Task: estimate the PBEsol (partly with r²SCAN force constants) + T-matrix result for Si on N's site in wurtzite GaN (space group P63mc) (neutral, 1 unpaired electron) (remark: not checked against measurements; leaves out scattering by the defect's spin or reorientation; the change in the bonds probably reaches beyond the atoms calculated; from a small supercell, whose images affect the defect strongly).
Answer: lowest phonon scattering resonance frequency (sharp or broad) from phase-shift analysis 3.2 THz

Q: What does r²SCAN+rVV10//rev-vdW-DF2 give for the surface reaction SiH₃Cl* → SiH₃* + Cl* on silicon-terminated CoSi₂(111) precovered with 3.4 acac/nm² (1.49 nm² cell, acac: acetylacetonate) (remark: the same calculation in rev-vdW-DF2 missed its lab check on clean surfaces' barriers; the layer has a lower arrangement that the search missed; the surface itself rearranges; the layer rearranges into a higher form than its reference, and a lower one may exist; only an estimate, as no saddle converged; the clean surface's cell may differ in width; it binds differently on the clean surface)?
A: The change in apparent activation energy relative to the clean surface, both measured from the gas phase is -0.01 eV.

Task: estimate the DD-PBE0 on HSE06 geometries result for the Pt_Zr defect in baddeleyite (ZrO₂) (charge +1, spin 1/2, about C1 symmetry, nucleus: Pt with 6 O at 1.93 to 2.10 Å, part of the defect, 1.93 Å from the atom with the most spin) (remark: transition-metal guests' couplings missed their lab check; the orbital term is left out, and may be large).
Answer: axial hyperfine parameter b for platinum-195 (defined by A∥ = a + 2b) -137 MHz

Task: estimate the r²SCAN result for an O atom (bonded to 1 Ga and 2 Zn; to 1 Ga and 3 Zn without the defect; 3.45 Å from the defect) at interstitial H (charge -1; as a hydroxyl; nearest metals Zn at 2.2 Å, Zn at 2.4 Å, Zn at 2.4 Å, Zn at 2.5 Å and Zn at 2.6 Å) in amorphous Ga-Zn oxide (Ga:Zn = 1:2) (remark: not checked against measurements; a learned potential made the glass; metals trap two of the electrons, and in HSE06 such forms are almost never as stable as charge +1; includes a lasting rearrangement of the glass; without the cell's charged background, about 0.2 eV higher per unit of positive charge; with the core hole its sign may differ).
Answer: O 1s XPS binding energy shift (initial-state approximation) referenced to the mean of all O sites in the defect-free film -0.59 eV and O 1s binding energy shift in the initial-state approximation, relative to the same atom without the defect -0.06 eV

Q: What does RPBE//rev-vdW-DF2 give for SiH₃N(CH₃)₂* → N(CH₃)₂* + SiH₃* on silicon-terminated tetragonal MoSi₂(112) with 2.4 preadsorbed (CH₃)₃CN/nm² (1.65 nm² cell) (remark: DFT didn't follow the whole path; the reactant is unbound in this method, so this means little)?
A: The forward barrier Ea,fwd, referenced to the adsorbed reactant is 2.23 eV.

Q: What does r²SCAN on r²SCAN+rVV10 geometries give for intact adsorbed RuCp2 on bare amorphous Al2O3 (coverage 0.90 per nm²) (remark: one small patch, and a learned potential made the glass; a bond of the surface opens)?
A: The vacuum level (VL) shift due to the adsorbate, referenced to the adsorbate-free surface is -2.32 eV.

Q: What does r²SCAN give for the Pᵢ defect in GaP (charge -1, C2 symmetry, atom: the defect's P, with 1 P and 2 Ga as neighbours)?
A: The on-site force constant along the stiffest axis (all other atoms fixed) is 20.3 eV/Å², the middle eigenvalue of the on-site force-constant matrix with all other atoms held fixed is 13.4 eV/Å² and the on-site force constant along the softest direction (all other atoms fixed) is 6.49 eV/Å².

Task: estimate the HSE06 result for a regular Si-N bond near the interface of nitrided SiO2 on the polar faces of 4H-SiC (0.3 Å into the amorphous SiO2 from interface 1, the Si face, (0001), of 4H-SiC against nitrided SiO2, total charge 0, reaction: among the atoms of Si-N + HCl, a step that breaks Si-C and Cl-H and forms Si-Cl, Si-C and N-H) (remark: one path at one site in one model; not checked against measurements).
Answer: energy change from the isolated neutral site and gaseous HCl to the final state 0.58 eV